Compound  Theory  Remark  Static dielectric constant
non-crystalline (Al₂O₃)₀.₃₈₉(HfO₂)₀.₆₁₁  r²SCAN  a learned potential made the glass  14.472